Compound & System & Functional & Remark & Momentum-transfer cross section at 100 eV [Å²] & Momentum-transfer cross section at 300 eV [Å²] & Momentum-transfer cross section at 1000 eV [Å²] & Momentum-transfer cross section at 3000 eV [Å²] \\
\hline
an isolated pair of neutral Ru and Rh atoms & lowest electronic state found, classical scattering by the repulsive part of the potential, by centre-of-mass energy & scalar-relativistic PBE0 & not checked against measurements & 4.45 & 3.01 & 1.79 & 0.980 \\
an isolated pair of neutral Al and Zr atoms & lowest electronic state found, classical scattering by the repulsive part of the potential, by centre-of-mass energy & scalar-relativistic Hartree-Fock & not checked against measurements & 3.92 & 2.20 & 1.04 & 0.489 \\
free pair of neutral zirconium and palladium atoms & lowest electronic state found, classical scattering by the repulsive part of the potential, by centre-of-mass energy & scalar-relativistic PBE0 & not checked against measurements & 4.57 & 3.02 & 1.77 & 0.941 \\
free pair of neutral selenium and indium atoms & lowest electronic state found, classical scattering by the repulsive part of the potential, by centre-of-mass energy & scalar-relativistic Hartree-Fock & not checked against measurements & 4.73 & 3.02 & 1.70 & 0.883 \\